Calculated properties

An O atom (bonded to 1 In and 3 Zn; to 2 In and 2 Zn without the defect; 2.50 Å from the defect) at an O vacancy holding two H (charge 0; as two H on metals; the missing O was bonded to 1 In and 2 Ga; nearest metals Ga at 2.0 Å, Ga at 2.0 Å, In at 2.4 Å, Zn at 2.9 Å and Zn at 3.0 Å) in amorphous-phase InGaZnO4 was studied in r²SCAN (remark: not checked against measurements; a learned potential made the glass; with the core hole its sign may differ), where its initial-state contribution to the O 1s binding energy shift from the average over O atoms in the defect-free film equals -0.43 eV and its initial-state O 1s core-level shift (CLS) from the same atom's binding energy in the pristine structure equals -0.53 eV. Within r²SCAN, an O atom (bonded to 1 In and 2 Zn; 2.63 Å from the defect) at an O vacancy (charge +2; the missing O was bonded to 1 In and 3 Zn; nearest metals In at 2.0 Å, Zn at 2.4 Å, Zn at 2.4 Å, Zn at 2.5 Å and Zn at 3.1 Å) in amorphous In-Ga-Zn oxide (In:Ga:Zn = 1:1:4) (remark: not checked against measurements; a learned potential made the glass; without the cell's charged background, about 0.2 eV higher per unit of positive charge; with the core hole its sign may differ) is found to have an initial-state contribution to the O 1s binding energy shift from the average over O atoms in the defect-free film of -0.28 eV and an initial-state O 1s core-level shift (CLS) from the same atom's binding energy in the pristine structure of 0.36 eV. Within r²SCAN, an O atom (bonded to 4 In; 3.43 Å from the defect) at an O vacancy (charge 0; the missing O was bonded to 3 In; nearest metals In at 1.8 Å, In at 1.8 Å, In at 2.5 Å, In at 3.4 Å and In at 3.7 Å) in amorphous In2O3 (remark: not checked against measurements; a learned potential made the glass; with the core hole its sign may differ) is found to have an initial-state contribution to the O 1s binding energy shift from the average over O atoms in the defect-free film of 0.18 eV and an initial-state O 1s core-level shift (CLS) from the same atom's binding energy in the pristine structure of -0.16 eV. An O atom (bonded to 2 In, 1 Ga and 1 Zn; 3.90 Å from the defect) at an O vacancy holding one H (charge -1; as H on metal; the missing O was bonded to 3 In and 1 Zn; nearest metals In at 1.7 Å, Zn at 2.1 Å, In at 2.5 Å, In at 2.6 Å and In at 3.4 Å) in amorphous In-Ga-Zn oxide (In:Ga:Zn = 5:1:3) was studied in r²SCAN (remark: not checked against measurements; a learned potential made the glass; it may ionize in a larger cell; metals trap two of the electrons, and in HSE06 such forms are almost never as stable as charge +1; without the cell's charged background, about 0.2 eV higher per unit of positive charge; with the core hole its sign may differ), where its initial-state contribution to the O 1s binding energy shift from the average over O atoms in the defect-free film equals 0.21 eV and its initial-state O 1s core-level shift (CLS) from the same atom's binding energy in the pristine structure equals 0.25 eV. An O atom (bonded to 1 In and 2 Ga; to 1 In and 3 Ga without the defect; 3.60 Å from the defect) at interstitial H (charge +1; as a hydroxyl; nearest metals Zn at 2.4 Å, Ga at 2.4 Å, In at 2.7 Å, Zn at 3.1 Å and In at 3.1 Å) in amorphous In-Ga-Zn oxide (In:Ga:Zn = 1:3:2) was studied in r²SCAN (remark: not checked against measurements; a learned potential made the glass; without the cell's charged background, about 0.2 eV higher per unit of positive charge; with the core hole its sign may differ), where its initial-state contribution to the O 1s binding energy shift from the average over O atoms in the defect-free film equals 0.18 eV and its initial-state O 1s core-level shift (CLS) from the same atom's binding energy in the pristine structure equals 0.04 eV. Within r²SCAN, an O atom (bonded to 1 Ga and 3 Zn; 3.48 Å from the defect) at an O vacancy (charge +2; the missing O was bonded to 3 In and 1 Zn; nearest metals In at 2.1 Å, In at 2.4 Å, Zn at 2.5 Å, In at 2.8 Å and Zn at 3.1 Å) in amorphous indium gallium zinc oxide with an atomic ratio of In:Ga:Zn = 2:1:1 (remark: not checked against measurements; a learned potential made the glass; includes a lasting rearrangement of the glass; without the cell's charged background, about 0.2 eV higher per unit of positive charge; with the core hole its sign may differ) is found to have an initial-state contribution to the O 1s binding energy shift from the average over O atoms in the defect-free film of -0.42 eV and an initial-state O 1s core-level shift (CLS) from the same atom's binding energy in the pristine structure of -0.30 eV. Within r²SCAN, an O atom (neighbours Ga at 1.81 Å (which has 4 O), Zn at 2.05 Å (4 O), In at 2.14 Å (6 O)) in amorphous In-Ga-Zn oxide (In:Ga:Zn = 4:2:3) (defect-free, quenched sample 4) (remark: not checked against measurements; a learned potential made the glass) is found to have an initial-state contribution to the O 1s binding energy shift from the average over O atoms in the defect-free film of -0.24 eV. Within r²SCAN, an O atom (bonded to 1 In and 2 Zn; 3.64 Å from the defect) at an O vacancy (charge +2; the missing O was bonded to 2 In and 2 Zn; nearest metals In at 2.2 Å, Zn at 2.5 Å, Zn at 2.5 Å, In at 2.7 Å and In at 3.2 Å) in amorphous In-Zn oxide (In:Zn = 1:3) (remark: not checked against measurements; a learned potential made the glass; without the cell's charged background, about 0.2 eV higher per unit of positive charge; with the core hole its sign may differ) is found to have an initial-state contribution to the O 1s binding energy shift from the average over O atoms in the defect-free film of 0.00 eV and an initial-state O 1s core-level shift (CLS) from the same atom's binding energy in the pristine structure of 0.14 eV. Within r²SCAN, an O atom (bonded to 3 In; to 3 In and 1 Ga without the defect; 2.86 Å from the defect) at an O vacancy (charge +2; the missing O was bonded to 2 In and 2 Zn; nearest metals In at 2.4 Å, Zn at 2.7 Å, In at 2.8 Å, Zn at 3.2 Å and In at 3.6 Å) in amorphous In-Ga-Zn oxide (In:Ga:Zn = 2:1:2) (remark: not checked against measurements; a learned potential made the glass; includes a lasting rearrangement of the glass; without the cell's charged background, about 0.2 eV higher per unit of positive charge; with the core hole its sign may differ) is found to have an initial-state contribution to the O 1s binding energy shift from the average over O atoms in the defect-free film of -0.20 eV and an initial-state O 1s core-level shift (CLS) from the same atom's binding energy in the pristine structure of -0.27 eV. An O atom (neighbours Ga at 1.89 Å (which has 4 O), Ga at 1.98 Å (4 O), Ga at 1.98 Å (4 O), In at 2.57 Å (5 O); 2.51 Å from the defect) at an O vacancy (charge +2; the missing O was bonded to 2 In and 1 Ga; nearest metals Ga at 2.2 Å, In at 2.5 Å, In at 2.6 Å, Ga at 3.1 Å and In at 3.4 Å) in amorphous indium gallium zinc oxide with an atomic ratio of In:Ga:Zn = 1:4:1 was studied in r²SCAN (remark: not checked against measurements; a learned potential made the glass; without the cell's charged background, about 0.2 eV higher per unit of positive charge; with the core hole its sign may differ), where its initial-state contribution to the O 1s binding energy shift from the average over O atoms in the defect-free film equals 1.39 eV and its initial-state O 1s core-level shift (CLS) from the same atom's binding energy in the pristine structure equals 0.86 eV. An O atom (bonded to 2 In and 1 Ga; 3.42 Å from the defect) at an O vacancy (charge +2; the missing O was bonded to 3 In and 1 Ga; nearest metals Ga at 2.1 Å, In at 2.2 Å, In at 2.6 Å, In at 2.6 Å and Ga at 3.3 Å) in amorphous ternary oxide containing indium and gallium in a mole ratio of 2 to 1 was studied in r²SCAN (remark: not checked against measurements; a learned potential made the glass; without the cell's charged background, about 0.2 eV higher per unit of positive charge; with the core hole its sign may differ), where its initial-state contribution to the O 1s binding energy shift from the average over O atoms in the defect-free film equals -0.10 eV and its initial-state O 1s core-level shift (CLS) from the same atom's binding energy in the pristine structure equals 0.18 eV. An O atom (bonded to 4 In; 3.37 Å from the defect) at interstitial H (charge -1; as a hydroxyl; nearest metals Ga at 2.5 Å, Ga at 2.5 Å, In at 2.5 Å, In at 2.6 Å and In at 2.7 Å) in amorphous ternary oxide containing indium and gallium in a mole ratio of 3 to 1 was studied in r²SCAN (remark: not checked against measurements; a learned potential made the glass; metals trap two of the electrons, and in HSE06 such forms are almost never as stable as charge +1; without the cell's charged background, about 0.2 eV higher per unit of positive charge; with the core hole its sign may differ), where its initial-state contribution to the O 1s binding energy shift from the average over O atoms in the defect-free film equals 0.36 eV and its initial-state O 1s core-level shift (CLS) from the same atom's binding energy in the pristine structure equals -0.17 eV.